Computed values

## orthorhombic BaTh3Ir4 in Pmmn, (001) surface plane
PBE results
work function φ: 1.7 eV

## cubic Y3Sn in Pm-3m
PBE results
cell volume per atom: 28 Å3/atom